Calculated properties

When an O atom (bonded to 2 In and 2 Zn at 1.97 to 2.31 Å) in amorphous In-Zn mixed oxide with a molar In-to-Zn ratio of 1:5 (defect-free, melt-quenched sample 3) is calculated with HSE06 on r²SCAN geometries (remark: such values missed their lab check; a learned potential made the glass), the oxygen-17 quadrupolar coupling C_Q is 3.16 MHz.

We ran rev-vdW-DF2 on Al(CH3)3 adsorbed on Al-terminated Al3Ti(110) precovered with 10.0 Cl per nm² (1.4 nm² cell) (remark: the surface itself rearranges; the layer has a lower arrangement that the search missed; may include a further rebuilding of the surface) and found that its adsorbate Al–C bond length is 1.98 angstrom.

When the etch step (*O)2SiCl2 + Cl2(g) → (*O)SiCl3 + *OCl (Cl2 breaking the Si-O back bond; once the site has reacted with 1 HCl) on low-cristobalite SiO2(101) carrying 4.9 single silanol (≡Si–OH) sites per nm² (simulation box with 1.63 nm² in-plane area) is calculated with HSE06-D3(BJ)//r²SCAN+rVV10 with a CCSD(T) cluster correction (remark: r2SCAN+rVV10 missed its lab check on barriers; a lower path may exist), the reaction barrier measured from the adsorbed initial state is 3.44 eV, the transition-state energy minus the sum of the isolated reactant energies is 3.09 eV, the reverse activation energy is 1.74 eV and the overall reaction barrier, taken as the greatest climb from any state to one after it is 3.44 eV.

We ran HSE06 on r²SCAN geometries on an In atom (bonded to 4 O at 2.00 to 2.10 Å) (the higher in coupling of 2 such) in a-In–Ga–Zn–O with cation ratio In:Ga:Zn = 2:1:2 (defect-free, melt-quenched sample 6) (remark: such values missed their lab check, which had only other elements; a learned potential made the glass) and found that its QCC C_Q for In-115 is 258 MHz.

We ran DD-PBE0 on HSE06 geometries on Zn on In's site next to Zn on In's site in bixbyite In2O3 (space group Ia-3) (charge -1, spin 1/2, on the In site with 6 O at a mean 2.18 Å and the In site with 6 O at a mean 2.19 Å, about C1 symmetry, nucleus: O with 3 In at 2.15 to 2.21 Å and 1 Zn at 2.25 Å, 2.53 Å from the atom with the most spin) (remark: this charge is never the stable one) and found that its ¹⁷O Fermi contact term is -31.0 MHz, its axial component of the ¹⁷O hyperfine tensor, (A∥ − A_iso)/2 is -30.9 MHz, its ¹⁷O quadrupolar coupling constant CQ is -3.07 MHz and its integrated spin magnetization in the atom's Voronoi volume is 0.186 electrons.

When Ta-site Ir in Aurivillius-phase SrBi2Ta2O9 (space group Cmc21) (μi = μi(pure element) for every species) is calculated with r²SCAN with HSE06 band edges (remark: not checked against measurements), the ΔHf (EF = E_VBM + Eg/2) is 8.69 eV and the q minimizing the formation energy E_f(q) at EF = Eg/2 above the VBM is 0.00 e.

We ran DFT (r2SCAN) on the Sc–Mg complex (Sc_Hf–Mg_Hf) in HfO2 (hafnium oxide) (space group Pca21) (energetically preferred configuration in each charge state) (remark: the pair may not be bound; not checked against measurements) and found that its trace of the relaxation volume tensor for q = -3, EF at the VBM is 4.4 Å3, its relaxation volume ΔV_rel of the -3 charge state, Fermi energy at the conduction band edge is -1.0 Å3, its linear strain dependence of the formation energy under in-plane biaxial tension on (001), defect charge -3, Fermi level pinned at the valence band edge is -43 meV/% and its dE^f/dε under [100] uniaxial tension, charge state -3, EF = EV is 39 meV/%.

When an O atom (bonded to 2 Ga and 1 Zn; 3.23 Å from the defect) at an O vacancy (charge +2; the missing O was bonded to 2 Ga and 1 Zn; nearest metals Ga at 3.0 Å, Zn at 3.0 Å, Ga at 3.0 Å, Ga at 3.0 Å and Ga at 3.7 Å) in amorphous Ga-Zn mixed oxide with a molar Ga-to-Zn ratio of 1:1 is calculated with LAK on r²SCAN geometries (remark: such values missed their lab check; a learned potential made the glass; includes a lasting rearrangement of the glass), the oxygen-17 quadrupolar coupling C_Q is 4.89 MHz.

We ran RPBE on r²SCAN geometries on Co diffusion via vacancies in RhSi (rhodium silicide) (space group Pnma) (substitutional on the Si site, paired with a Si vacancy, b < a < c setting) (remark: the same calculation in r2SCAN missed its lab check) and found that its activation energy for diffusion with a frozen-in vacancy concentration is 0.38 eV.

We ran DFT (r2SCAN) on Ti diffusion via vacancies in RhAl intermetallic (space group Pm-3m) (on the Al sublattice, in a pair with one Al vacancy) and found that its Bader charge on Ti at the saddle point is 1.49 e, its m_Ti at the TS is 0 μB, its saddle-point relaxation volume is 2.7 Å3 and its shortest Ti-Rh interatomic distance at the saddle point is 2.32 angstrom.

When the dissociation step *Ru(PF3)3 → *Ru(PF3)2 + *PF3 on the (110) facet of RuAl terminated by both Al and Ru is calculated with optB88-vdW//rev-vdW-DF2 (remark: the same calculation in rev-vdW-DF2 missed its lab check), the energy barrier for the surface reaction from the adsorbed initial state is 0.14 eV.

We ran RPBE ΔSCF on r²SCAN+rVV10 geometries on a surface W atom (bonded to 10 W, and to C and O of the adsorbate; level with the adsorbate-free surface's top heavy atom; one of 2 alike) beside the adsorbed product of the step Co(C5H5)(CO)* → Co(C5H5)* + CO* (earlier: CoCp(CO)2 dissociates at its bond to CO) on clean (110) surface of tungsten (θ = 0.88 nm⁻²) (remark: its lab check passed, but had no case like this; the product may have lower forms) and found that its W 4f7/2 binding energy (referenced to the Fermi level, calibrated to one measured line) is 31.27 eV and its W 4f7/2 CLS relative to the substrate component is -0.12 eV.

When BAs (F-43m) with C on 6.25% of the B sites (2.3×10²¹ cm⁻³) (periodic array of neutral dopants, at the undoped r2SCAN lattice, no spin-orbit coupling) is calculated with TASK on r²SCAN geometries (remark: the same calculation in HSE06 missed its lab check), the electron effective mass from the plasma frequency (undoped host, rigid bands, same n) is 0.388 m_0 and the bare plasma energy for the same number of electrons in the rigid bands of the undoped host is 2.85 eV.

When the Si(NH2)2(OH)-NHSiH3 + HF reaction in water (Si–N bond breaking, silicon nitride cluster model) (microsolvated by 2 extra waters, 1 mol/L etchant, associative route) is calculated with LC-ωPBE-D3(BJ)/SMD//B3LYP-D4 (remark: this method missed its lab check), the Gibbs free energy of the reactant complex relative to the separated reactants at 25 °C is -4.7 kJ/mol, the G(TS1) − G(separated reactants) for Si–O formation at 25 °C is 13.8 kJ/mol, the ΔG for forming the first intermediate, an adduct, from the separate reactants at 25 °C is -4.1 kJ/mol, the relative free energy at 25 °C of the adduct formed as the second intermediate, with the sum of the isolated reactants set to zero is -13.0 kJ/mol, the relative Gibbs energy of intermediate 3 (adduct, 25 °C, separated reactants = 0) is -38.3 kJ/mol and the free energy ΔG at 25 °C of transition state 4 (formation of the Si-F bond) relative to the free reactants is 1.3 kJ/mol.

We ran harmonic transition-state theory on RPBE//rev-vdW-DF2 on N2O* → N2* + O* on Rh(111) with 2.5 nm⁻² of preadsorbed N,N'-dimethylacetamidinate (1.57 nm² cell, Me-amd: N,N'-dimethylacetamidinate) (remark: the reactant is unbound in this method, so this means little) and found that its log10 of the forward rate constant in s⁻¹ at 200 °C is 12.0, its log10 of the forward rate constant in s⁻¹ at 300 °C is 12.1 and its log10 of the forward rate constant in s⁻¹ at 400 °C is 12.2.

When the recoil ejection of O from the surface of uncovered alpha-MoO3(010) surface (single trajectory, O bonded to 2 Mo atoms of the slab and 1.95 Å lower than the highest atom, given 10.34 eV of kinetic energy along the outward normal, 1.29 nm² supercell, T = 0 K) is calculated with r²SCAN molecular dynamics, the magnetic moment from the spin density inside the O's atomic spheres at a simulation time of 61.06 fs is 1.50 μB, the magnetic moment from the spin density inside the O's atomic spheres at a simulation time of 82.06 fs is 1.56 μB, the magnetic moment from the spin density inside the O's atomic spheres at a simulation time of 105.27 fs is 1.56 μB, the magnetic moment from the spin density inside the O's atomic spheres at a simulation time of 125.55 fs is 1.56 μB and the magnetic moment from the spin density inside the O's atomic spheres at a simulation time of 149.55 fs is 1.57 μB.

When layered hexagonal (held flat) AlN with Mg on 16.7% of the cation sites and Si on 16.7% of the cation sites (clamped to the wurtzite phase's (0001) plane at -2% biaxial strain, one quasi-random Al32Mg8Si8N48 cell) is calculated with DFT-LDA (remark: not checked against measurements), the a-axis lattice constant is 3.038 angstrom and the c-axis lattice parameter is 4.564 angstrom.

We ran DFT (r2SCAN) on Be on In's site next to P on In's site in zinc-blende InP (space group F-43m) (in its lowest form at each charge) and found that its algebraically smallest eigenvalue of Pij, the elastic dipole tensor, in the +1 charge state with EF at the valence-band edge (positive if the crystal expands) is -16.9 eV, its median eigenvalue of Pij for q = +1 and EF = Ev (positive = lattice expansion) is -16.7 eV and its highest principal component of the elastic dipole tensor, P_max (charge state +1, Fermi level at the valence band maximum, positive for expansion of the host) is -15.6 eV.

We ran DFT (r2SCAN) on an O atom (bonded to 1 In and 3 Zn; 3.56 Å from the defect) at interstitial H (charge -1; as H on metal; nearest metals Zn at 1.7 Å, In at 1.9 Å, Zn at 2.8 Å, Zn at 3.0 Å and Zn at 3.4 Å) in amorphous In-Zn oxide (In:Zn = 2:1) (remark: not checked against measurements; a learned potential made the glass; usually not the lowest form at this charge; includes a lasting rearrangement of the glass; without the cell's charged background, about 0.2 eV higher per unit of positive charge; with the core hole its sign may differ) and found that its O 1s binding energy shift without final-state effects, relative to the O average in the defect-free film is -0.20 eV and its O 1s binding energy shift in the initial-state approximation, relative to the same atom without the defect is 0.10 eV.

We ran hybrid DFT (HSE06) on a vacancy of Ge next to interstitial F in diamond-cubic Ge (space group Fd-3m) (at the measured lattice, charge 0, spin 1/2, about Cs symmetry, nucleus: Ge with 4 Ge at 2.44 to 2.46 Å, 4.03 Å from the atom with the most spin, mean of 2 alike) (remark: sensitive to the k-mesh; the isotropic part lacks core polarization) and found that its smallest-magnitude principal value of the ⁷³Ge hyperfine tensor is -15.3 MHz, its intermediate-magnitude principal value of the ⁷³Ge hyperfine tensor is -15.8 MHz and its germanium-73 hyperfine interaction along the principal axis of strongest coupling is -20.8 MHz.

We ran HSE06 ΔSCF on r²SCAN+rVV10 geometries on an F atom (bonded to Al of the surface) of reacted WF6 (split into F5W (on Al and O) and F (on Al)) on bare amorphous Al2O3 (coverage 0.90 per nm²) (remark: not checked against measurements; one small patch, and a learned potential made the glass; other products may be lower) and found that its EB(F 1s) − EB(F 1s, F bonded to W in WF6 gas) is -3.01 eV.

We ran hybrid DFT (HSE06) on a Ga-site vacancy close to the Al2O3/In0.5Ga0.5As(001) interface (As-terminated substrate) (5.4 Å below the upper Al2O3/As-terminated In0.5Ga0.5As(001) interface (interface 1), in the In0.5Ga0.5As) (remark: one site in one model; a metastable level; this method missed its lab check) and found that its ε(-2/-3) − E_VBM, In0.5Ga0.5As is 0.52 eV.

We ran r²SCAN+rVV10//rev-vdW-DF2 on the surface reaction Mo(NH3)(PF3)4(ads) → Mo(PF3)4(ads) + NH3(ads) on Mo/N-terminated β-Mo2N(001) (remark: this method puts whole depositions too far uphill; the program warned about an electronic state) and found that its energy change of the surface reaction, each species adsorbed on its own is -1.69 eV.

When near-interfacial C-site Si in the Al2O3/4H-SiC(0001) system (C face ((000-1)) of 4H-SiC in contact with Al2O3, interface 2, 0.5 Å in on the 4H-SiC side, 1 O + 3 Si neighbours bonded) is calculated with HISS (remark: one site in one model; not converged with the cell's size; the same calculation in HSE06 missed its lab check), the defect effective U parameter centered on charge state +1 is 0.34 eV.